Q: What does SevenNet-l3i5 (machine-learned potential) give for Ta2Se3S (space group P3m1) (remark: doubtful: it includes the strain energy of another functional's geometry)?
A: The mixing enthalpy with respect to P-3m1 TaSe2 and P-3m1 TaS2 is 2.104 meV/atom.